Relaxed structures from a DFT study of interstitial Na at the threading edge (a-type) dislocation in AlN (P63mc)

They can include metastable forms and reference structures, such as a clean host or a free molecule. Learned potentials proposed many of the starting structures, and made any amorphous part.

The defect in the dipole's cell (Al340N340Na, charge -1), relaxed in r2SCAN:
681
Lattice="26.4386 0 -0.0002 1.6211 26.9622 -0.0001 0 0 9.9566" pbc="T T T"
Al 19.218 10.942 0.004
Al 16.279 11.126 0.003
Al 20.726 13.595 0.01
Al 17.81 13.803 0.014
Al 14.9 14.021 0.006
Al 19.332 16.468 0.038
Al 16.427 16.698 0.02
Al 13.484 16.873 0.007
Al 18.045 19.369 0.037
Al 15.065 19.534 0.019
Al 12.038 19.638 0.002
Al 16.838 22.149 0.035
Al 13.686 22.28 0.006
Al 18.734 24.666 0.008
Al 15.426 24.861 0.001
Al 23.634 18.724 0.096
Al 20.914 19.123 0.143
Al 20.043 21.935 0.15
N 8.998 9.05 1.823
N 22.229 16.186 1.845
N 25.113 16.356 1.847
N 26.405 19.26 1.812
N 2.915 19.485 1.844
N 27.445 22.032 1.834
N 22.165 0.139 1.886
N 18.876 0.205 1.902
N 25.488 0.25 1.885
N 2.37 0.419 1.885
N 15.549 0.396 1.904
N 5.684 0.593 1.892
N 12.243 0.581 1.904
N 8.965 0.67 1.9
N 20.552 2.816 1.893
N 23.791 2.818 1.889
N 0.632 2.926 1.89
N 17.298 2.911 1.902
N 3.946 3.094 1.893
N 13.993 3.094 1.903
N 7.302 3.302 1.899
N 10.645 3.306 1.904
N 18.999 5.517 1.898
N 22.179 5.47 1.892
N 25.367 5.506 1.891
N 2.157 5.63 1.894
N 15.789 5.645 1.905
N 5.452 5.845 1.904
N 12.502 5.869 1.912
N 8.987 6.244 1.935
N 20.662 8.181 1.891
N 23.725 8.168 1.886
N 17.621 8.287 1.894
N 26.782 8.251 1.882
N 3.348 8.435 1.878
N 14.637 8.475 1.89
N 6.228 8.724 1.856
N 11.77 8.757 1.862
N 22.203 10.869 1.884
N 25.191 10.91 1.875
N 19.224 10.956 1.892
N 1.703 11.084 1.873
N 16.29 11.15 1.895
N 4.608 11.339 1.868
N 13.388 11.382 1.883
N 7.5 11.6 1.858
N 10.493 11.614 1.863
N 20.736 13.606 1.888
N 23.692 13.561 1.871
N 26.616 13.732 1.864
N 17.83 13.832 1.904
N 3.083 13.984 1.865
N 14.917 14.045 1.894
N 6.006 14.21 1.866
N 11.989 14.235 1.881
N 8.997 14.294 1.871
N 19.365 16.508 1.927
N 1.564 16.632 1.854
N 16.442 16.72 1.908
N 4.5 16.85 1.861
N 13.496 16.889 1.894
N 7.49 16.964 1.871
N 10.502 16.975 1.882
N 23.602 18.962 1.881
N 18.055 19.381 1.923
N 15.071 19.54 1.908
N 5.935 19.615 1.866
N 12.042 19.642 1.893
N 8.988 19.667 1.88
N 16.828 22.138 1.932
N 4.219 22.206 1.866
N 7.39 22.306 1.88
N 10.542 22.33 1.892
N 13.684 22.272 1.905
N 22.107 24.417 1.894
N 25.518 24.513 1.858
N 2.429 24.713 1.869
N 18.708 24.678 1.919
N 15.421 24.843 1.91
N 5.716 24.879 1.88
N 8.959 24.971 1.891
N 12.181 24.959 1.9
N 21.014 19.156 2.027
N 19.952 21.993 1.986
Al 1.507 18.439 2.437
Al 25.927 21.021 2.388
Al 2.661 21.267 2.426
N 24.087 21.758 2.36
Al 23.854 23.635 2.443
Al 27.24 23.808 2.42
Al 4.106 23.987 2.449
Al 25.47 26.315 2.442
Al 22.17 1.943 2.466
Al 18.913 2.005 2.476
Al 25.45 2.04 2.467
Al 2.317 2.204 2.469
Al 15.611 2.186 2.48
Al 5.651 2.39 2.473
Al 12.288 2.383 2.481
Al 8.972 2.48 2.477
Al 20.58 4.609 2.478
Al 23.778 4.61 2.474
Al 0.567 4.712 2.475
Al 17.369 4.704 2.483
Al 3.84 4.875 2.479
Al 14.106 4.88 2.487
Al 7.195 5.085 2.502
Al 10.75 5.096 2.503
Al 19.108 7.309 2.488
Al 22.19 7.261 2.483
Al 25.28 7.296 2.48
Al 1.914 7.415 2.482
Al 16.056 7.435 2.492
Al 4.917 7.605 2.484
Al 13.071 7.63 2.492
Al 7.75 7.91 2.491
Al 10.259 7.932 2.497
Al 20.69 9.969 2.49
Al 23.71 9.954 2.483
Al 26.718 10.04 2.478
Al 17.699 10.081 2.494
Al 3.239 10.229 2.476
Al 14.758 10.273 2.49
Al 6.14 10.498 2.474
Al 11.862 10.528 2.483
Al 8.999 10.747 2.476
Al 22.205 12.644 2.488
Al 19.226 12.739 2.498
Al 25.199 12.686 2.476
Al 1.703 12.875 2.47
Al 16.307 12.95 2.496
Al 4.61 13.126 2.47
Al 13.395 13.168 2.489
Al 7.519 13.35 2.478
Al 10.479 13.363 2.484
Al 23.711 15.316 2.48
Al 20.722 15.369 2.504
Al 26.639 15.516 2.461
Al 17.836 15.634 2.507
Al 3.094 15.779 2.461
Al 14.919 15.84 2.498
Al 6.02 15.986 2.47
Al 11.977 16.009 2.489
Al 8.997 16.064 2.48
Al 22.217 17.883 2.498
Al 25.124 18.125 2.456
Al 19.452 18.331 2.533
Al 16.518 18.52 2.508
Al 4.454 18.64 2.456
Al 7.47 18.746 2.471
Al 13.529 18.675 2.494
Al 10.506 18.757 2.482
Al 18.393 21.172 2.487
Al 15.222 21.329 2.491
Al 5.826 21.399 2.457
Al 12.097 21.429 2.483
Al 8.968 21.453 2.472
Al 20.339 23.692 2.476
Al 17.028 23.926 2.482
Al 7.352 24.094 2.464
Al 10.564 24.12 2.475
Al 13.774 24.062 2.483
Al 22.134 26.248 2.457
Al 2.361 26.496 2.455
Al 18.796 26.456 2.473
Al 15.484 26.637 2.48
Al 5.676 26.668 2.463
Al 8.956 26.767 2.471
Al 12.208 26.757 2.477
Al 22.677 20.489 2.595
N 7.718 7.826 4.344
N 10.29 7.838 4.347
N 9.002 10.717 4.332
N 26.655 15.488 4.344
N 3.112 15.753 4.349
N 22.227 17.816 4.343
N 25.123 18.079 4.308
N 1.523 18.404 4.325
N 4.467 18.622 4.348
N 26.033 20.995 4.286
N 2.693 21.264 4.336
N 27.256 23.841 4.344
N 18.908 2.036 4.388
N 22.171 1.979 4.379
N 25.457 2.084 4.374
N 2.324 2.241 4.378
N 15.607 2.215 4.392
N 5.659 2.421 4.386
N 12.283 2.41 4.396
N 8.974 2.504 4.392
N 20.58 4.628 4.382
N 23.779 4.633 4.378
N 0.566 4.738 4.378
N 17.371 4.722 4.388
N 3.838 4.901 4.383
N 14.11 4.901 4.393
N 7.217 5.122 4.394
N 10.736 5.127 4.399
N 19.112 7.309 4.38
N 22.19 7.266 4.377
N 25.277 7.301 4.372
N 1.902 7.412 4.368
N 16.07 7.426 4.38
N 4.888 7.583 4.362
N 13.104 7.603 4.371
N 23.711 9.947 4.371
N 20.687 9.96 4.378
N 26.724 10.029 4.365
N 17.693 10.064 4.382
N 3.247 10.21 4.362
N 14.753 10.252 4.379
N 6.146 10.47 4.354
N 11.859 10.498 4.362
N 22.201 12.63 4.374
N 19.21 12.716 4.384
N 25.209 12.669 4.361
N 1.72 12.852 4.356
N 16.291 12.925 4.386
N 4.628 13.102 4.356
N 13.382 13.145 4.376
N 7.531 13.328 4.352
N 10.473 13.341 4.359
N 20.705 15.336 4.387
N 23.718 15.291 4.359
N 17.817 15.603 4.395
N 14.905 15.816 4.388
N 6.035 15.966 4.354
N 9 16.049 4.363
N 11.969 15.992 4.374
N 19.423 18.274 4.413
N 16.509 18.497 4.405
N 7.477 18.737 4.362
N 10.507 18.748 4.374
N 13.524 18.661 4.387
N 18.348 21.139 4.423
N 15.216 21.322 4.399
N 5.837 21.402 4.361
N 12.098 21.429 4.386
N 8.973 21.457 4.374
N 20.338 23.746 4.421
N 23.877 23.751 4.367
N 17.02 23.942 4.407
N 4.117 24.012 4.361
N 7.359 24.112 4.373
N 10.566 24.134 4.384
N 13.773 24.075 4.395
N 22.127 26.293 4.382
N 25.485 26.385 4.36
N 2.371 26.539 4.367
N 18.791 26.494 4.391
N 5.685 26.699 4.375
N 15.479 26.663 4.395
N 8.961 26.79 4.383
N 12.207 26.778 4.39
N 22.746 20.505 4.549
Al 24.321 21.887 4.539
Al 22.175 0.162 4.948
Al 25.487 0.284 4.948
Al 5.438 5.852 4.94
Al 12.519 5.872 4.946
Al 8.991 6.295 4.863
Al 8.998 8.991 4.945
Al 1.582 16.622 4.942
Al 23.602 18.835 4.917
Al 26.413 19.265 4.922
Al 2.91 19.481 4.938
Al 27.473 22.046 4.923
Al 4.216 22.216 4.941
Al 2.424 24.741 4.939
Al 18.888 0.226 4.963
Al 2.367 0.447 4.952
Al 15.553 0.421 4.971
Al 5.683 0.615 4.957
Al 12.244 0.601 4.968
Al 8.965 0.687 4.962
Al 20.556 2.829 4.961
Al 23.793 2.835 4.956
Al 17.303 2.928 4.965
Al 0.63 2.95 4.955
Al 3.943 3.118 4.956
Al 13.997 3.114 4.966
Al 7.301 3.326 4.954
Al 10.646 3.328 4.957
Al 19.005 5.522 4.966
Al 22.18 5.476 4.964
Al 25.363 5.515 4.959
Al 2.146 5.641 4.955
Al 15.802 5.651 4.964
Al 20.663 8.175 4.973
Al 23.725 8.164 4.968
Al 26.78 8.245 4.965
Al 17.625 8.275 4.976
Al 3.343 8.422 4.964
Al 14.644 8.456 4.975
Al 6.231 8.69 4.956
Al 11.766 8.718 4.963
Al 19.216 10.938 4.983
Al 22.203 10.857 4.978
Al 25.199 10.897 4.969
Al 1.715 11.068 4.962
Al 16.279 11.127 4.98
Al 4.622 11.318 4.96
Al 13.376 11.357 4.975
Al 7.512 11.571 4.962
Al 10.482 11.584 4.968
Al 23.701 13.542 4.976
Al 20.724 13.58 4.991
Al 26.635 13.714 4.958
Al 17.813 13.806 4.988
Al 3.102 13.966 4.955
Al 14.9 14.022 4.984
Al 6.02 14.191 4.96
Al 11.975 14.215 4.976
Al 8.997 14.279 4.966
Al 22.225 16.145 5.018
Al 25.136 16.328 4.959
Al 19.345 16.465 5
Al 16.429 16.698 4.997
Al 4.51 16.837 4.952
Al 13.484 16.872 4.984
Al 7.492 16.954 4.962
Al 10.497 16.965 4.973
Al 21.012 18.995 5.016
Al 18.057 19.353 5.031
Al 15.069 19.529 4.994
Al 5.93 19.612 4.955
Al 12.04 19.637 4.979
Al 8.985 19.666 4.967
Al 16.813 22.149 4.99
Al 7.387 22.316 4.957
Al 10.541 22.337 4.969
Al 13.685 22.278 4.981
Al 22.143 24.459 4.968
Al 25.541 24.584 4.956
Al 18.705 24.719 4.982
Al 5.712 24.9 4.952
Al 15.423 24.864 4.978
Al 8.957 24.986 4.961
Al 12.181 24.973 4.97
Al 19.798 22.105 5.063
Al 23.185 20.789 6.589
N 24.559 21.951 6.578
N 6.228 8.724 6.834
N 11.77 8.756 6.84
N 8.998 9.05 6.801
N 4.608 11.338 6.846
N 7.5 11.6 6.836
N 10.492 11.613 6.841
N 26.617 13.733 6.841
N 3.084 13.983 6.843
N 6.006 14.209 6.844
N 8.997 14.294 6.849
N 25.122 16.363 6.832
N 1.571 16.633 6.829
N 4.503 16.848 6.839
N 7.491 16.963 6.849
N 23.64 18.961 6.759
N 26.433 19.27 6.792
N 2.931 19.486 6.825
N 5.941 19.615 6.844
N 27.555 22.059 6.813
N 4.246 22.21 6.84
N 25.592 24.585 6.849
N 2.452 24.732 6.845
N 22.17 0.141 6.868
N 18.877 0.196 6.877
N 25.499 0.272 6.859
N 2.376 0.427 6.862
N 15.551 0.39 6.882
N 5.686 0.596 6.87
N 12.242 0.583 6.882
N 8.965 0.672 6.878
N 20.551 2.815 6.872
N 23.792 2.821 6.868
N 0.636 2.934 6.867
N 17.298 2.909 6.878
N 3.948 3.097 6.871
N 13.994 3.092 6.882
N 7.303 3.303 6.877
N 10.645 3.307 6.882
N 18.999 5.517 6.876
N 22.178 5.471 6.871
N 25.367 5.508 6.869
N 2.158 5.633 6.873
N 15.79 5.644 6.883
N 5.452 5.846 6.882
N 12.503 5.868 6.89
N 8.987 6.244 6.913
N 20.662 8.183 6.87
N 23.725 8.17 6.865
N 17.621 8.287 6.873
N 26.781 8.254 6.861
N 3.349 8.436 6.856
N 14.636 8.473 6.868
N 22.203 10.875 6.864
N 25.189 10.916 6.855
N 19.225 10.959 6.871
N 1.703 11.084 6.85
N 16.288 11.145 6.871
N 13.387 11.38 6.861
N 20.738 13.619 6.87
N 23.686 13.581 6.852
N 17.823 13.82 6.878
N 14.914 14.042 6.873
N 11.988 14.234 6.859
N 22.219 16.262 6.879
N 19.33 16.474 6.885
N 16.431 16.713 6.887
N 13.49 16.888 6.872
N 10.5 16.975 6.86
N 20.847 19.085 6.854
N 18.007 19.371 6.912
N 15.05 19.543 6.883
N 12.035 19.643 6.87
N 8.987 19.668 6.858
N 19.841 21.961 6.894
N 16.782 22.149 6.885
N 7.397 22.308 6.857
N 10.539 22.331 6.869
N 13.671 22.276 6.879
N 22.093 24.406 6.863
N 18.702 24.66 6.887
N 15.414 24.847 6.885
N 5.723 24.884 6.858
N 8.96 24.973 6.869
N 12.178 24.961 6.878
Al 22.169 1.946 7.448
Al 25.455 2.052 7.448
Al 2.32 2.21 7.448
Al 1.702 12.876 7.447
Al 4.61 13.126 7.448
Al 26.642 15.518 7.433
Al 3.096 15.778 7.439
Al 6.022 15.984 7.449
Al 25.114 18.149 7.41
Al 1.519 18.437 7.42
Al 4.463 18.637 7.436
Al 7.473 18.745 7.45
Al 26.052 21.065 7.386
Al 2.71 21.269 7.425
Al 5.84 21.4 7.437
Al 23.952 23.616 7.397
Al 27.278 23.825 7.413
Al 4.117 23.991 7.428
Al 7.356 24.096 7.443
Al 2.368 26.509 7.435
Al 5.679 26.671 7.441
Al 8.957 26.769 7.449
Al 18.912 2 7.455
Al 15.613 2.182 7.46
Al 5.652 2.392 7.451
Al 12.288 2.384 7.459
Al 8.972 2.481 7.455
Al 20.579 4.609 7.458
Al 23.778 4.613 7.454
Al 0.569 4.716 7.454
Al 17.369 4.703 7.461
Al 3.841 4.877 7.457
Al 14.107 4.879 7.465
Al 7.196 5.086 7.481
Al 10.751 5.096 7.481
Al 19.108 7.31 7.467
Al 22.19 7.262 7.462
Al 25.28 7.299 7.459
Al 1.914 7.418 7.46
Al 16.056 7.435 7.47
Al 4.917 7.606 7.462
Al 13.071 7.628 7.471
Al 7.75 7.91 7.469
Al 10.258 7.931 7.475
Al 20.691 9.971 7.469
Al 23.709 9.957 7.462
Al 26.716 10.044 7.456
Al 17.7 10.081 7.472
Al 3.239 10.229 7.454
Al 14.757 10.271 7.469
Al 6.14 10.497 7.452
Al 11.861 10.527 7.461
Al 8.999 10.746 7.454
Al 19.227 12.743 7.477
Al 22.204 12.653 7.468
Al 25.194 12.697 7.454
Al 16.302 12.942 7.475
Al 13.393 13.166 7.468
Al 7.519 13.349 7.456
Al 10.478 13.362 7.463
Al 23.705 15.348 7.458
Al 20.718 15.391 7.483
Al 17.816 15.61 7.488
Al 14.909 15.834 7.478
Al 11.973 16.008 7.468
Al 8.996 16.063 7.459
Al 22.23 18.037 7.473
Al 19.365 18.253 7.521
Al 16.475 18.508 7.495
Al 13.515 18.674 7.474
Al 10.503 18.756 7.461
Al 18.24 21.154 7.521
Al 15.19 21.33 7.479
Al 12.089 21.43 7.463
Al 8.97 21.454 7.451
Al 20.333 23.721 7.484
Al 17.006 23.931 7.472
Al 10.563 24.122 7.454
Al 13.767 24.065 7.463
Al 22.142 26.238 7.45
Al 25.488 26.346 7.452
Al 18.798 26.448 7.463
Al 15.481 26.639 7.461
Al 12.207 26.759 7.456
Al 21.135 20.831 7.666
N 1.902 7.413 9.346
N 4.888 7.583 9.34
N 13.104 7.603 9.35
N 7.718 7.826 9.322
N 10.29 7.838 9.326
N 23.709 9.95 9.349
N 26.722 10.031 9.343
N 3.247 10.209 9.34
N 6.147 10.469 9.332
N 11.859 10.498 9.341
N 9.002 10.717 9.311
N 25.204 12.677 9.338
N 1.721 12.849 9.334
N 4.629 13.1 9.335
N 7.531 13.328 9.33
N 10.473 13.341 9.337
N 23.706 15.313 9.332
N 26.663 15.48 9.319
N 3.117 15.746 9.327
N 6.036 15.965 9.333
N 9 16.049 9.341
N 22.199 17.961 9.344
N 25.109 18.072 9.293
N 1.53 18.382 9.307
N 4.47 18.621 9.327
N 7.477 18.737 9.342
N 26.062 20.944 9.254
N 2.702 21.265 9.332
N 5.84 21.403 9.342
N 27.255 23.839 9.328
N 23.828 23.88 9.254
N 4.118 24.012 9.341
N 2.373 26.537 9.348
N 18.899 2.042 9.365
N 22.17 1.981 9.358
N 25.46 2.086 9.356
N 2.324 2.241 9.357
N 15.607 2.211 9.37
N 5.659 2.421 9.365
N 12.282 2.41 9.374
N 8.974 2.504 9.37
N 20.579 4.628 9.361
N 23.779 4.633 9.357
N 0.567 4.739 9.357
N 17.369 4.724 9.366
N 3.838 4.901 9.362
N 14.11 4.9 9.372
N 7.217 5.122 9.372
N 10.736 5.127 9.377
N 19.112 7.31 9.358
N 22.189 7.266 9.355
N 25.276 7.302 9.35
N 16.07 7.427 9.358
N 20.687 9.962 9.356
N 17.694 10.066 9.36
N 14.753 10.251 9.357
N 22.199 12.637 9.352
N 19.212 12.723 9.362
N 16.29 12.921 9.365
N 13.381 13.144 9.355
N 20.698 15.359 9.358
N 17.81 15.593 9.379
N 14.902 15.815 9.367
N 11.968 15.992 9.353
N 19.397 18.242 9.411
N 16.491 18.493 9.384
N 10.506 18.749 9.353
N 13.52 18.663 9.367
N 18.315 21.155 9.41
N 15.212 21.329 9.384
N 12.096 21.431 9.366
N 8.973 21.457 9.354
N 20.333 23.733 9.39
N 17.011 23.943 9.386
N 7.359 24.112 9.352
N 10.566 24.134 9.362
N 13.77 24.077 9.374
N 22.101 26.329 9.364
N 25.497 26.397 9.36
N 18.786 26.475 9.373
N 5.686 26.7 9.354
N 15.476 26.663 9.374
N 8.961 26.791 9.362
N 12.206 26.779 9.369
N 21.301 20.77 9.487
Al 8.991 6.295 9.841
Na 23.753 21.695 9.805
Al 18.873 0.23 9.94
Al 22.169 0.154 9.919
Al 25.488 0.281 9.929
Al 2.366 0.445 9.93
Al 15.557 0.41 9.948
Al 5.683 0.615 9.935
Al 12.245 0.601 9.946
Al 8.965 0.687 9.941
Al 20.553 2.827 9.938
Al 23.793 2.833 9.933
Al 17.299 2.93 9.943
Al 0.631 2.95 9.935
Al 3.942 3.118 9.935
Al 13.998 3.112 9.943
Al 7.301 3.326 9.932
Al 10.646 3.327 9.936
Al 19.005 5.522 9.944
Al 22.18 5.475 9.942
Al 25.363 5.515 9.938
Al 2.146 5.641 9.934
Al 15.802 5.652 9.942
Al 5.438 5.851 9.919
Al 12.52 5.872 9.924
Al 23.725 8.165 9.946
Al 26.779 8.247 9.943
Al 3.343 8.421 9.942
Al 6.232 8.69 9.935
Al 11.766 8.718 9.941
Al 8.998 8.991 9.924
Al 25.197 10.902 9.946
Al 1.716 11.066 9.941
Al 4.622 11.316 9.939
Al 7.513 11.571 9.941
Al 10.482 11.584 9.946
Al 26.637 13.708 9.937
Al 3.104 13.962 9.933
Al 6.021 14.191 9.939
Al 8.997 14.279 9.945
Al 22.211 16.203 9.942
Al 25.147 16.307 9.929
Al 1.588 16.613 9.922
Al 4.511 16.836 9.93
Al 7.492 16.954 9.941
Al 26.421 19.266 9.882
Al 2.907 19.478 9.913
Al 5.93 19.613 9.934
Al 8.984 19.666 9.946
Al 27.426 22.026 9.881
Al 4.216 22.218 9.924
Al 7.387 22.316 9.937
Al 10.541 22.338 9.949
Al 22.142 24.472 9.898
Al 25.478 24.543 9.881
Al 2.414 24.733 9.915
Al 5.711 24.899 9.93
Al 8.957 24.987 9.94
Al 12.181 24.974 9.949
Al 20.663 8.177 9.951
Al 17.625 8.277 9.954
Al 14.643 8.456 9.954
Al 22.202 10.861 9.955
Al 13.376 11.357 9.954
Al 23.694 13.556 9.951
Al 11.975 14.215 9.954
Al 10.497 16.965 9.952
